Within r2SCAN shifted to the HSE06 gap, AlS (Imm2) is found to have a n (E ∥ a, λ = 589 nm) of 2.40, a RI at 589 nm (along b) of 2.44 and a real part of the refractive index for E ∥ c at 589 nm of 2.44.

FeHfRh$_{4}$Zn$_{2}$ (P4/mmm) was studied in DFT (r2SCAN), where its d$_{NN}$(Fe–Rh) equals 2.60 Å, its d$_{NN}$(Rh–Zn) equals 2.60 Å and its d$_{NN}$(Hf–Rh) equals 2.68 Å.

Within DFT (r2SCAN), Mg2NiPt (Fm-3m) is found to have a volume-normalized absorption cross section of a small nanosphere in water (400–700 nm) of 20 μm²/μm³ and a volume-normalized absorption cross section of a small nanosphere in water (700–1350 nm) of 3.8 μm²/μm³.

Within DFT (r2SCAN), Ca$_{9}$In$_{4}$ (I4/m) is found to have a ρλ figure of merit along the worst transport axis of 45.0 ×10⁻¹⁶ Ω m² and a current spin polarisation P of 9 %.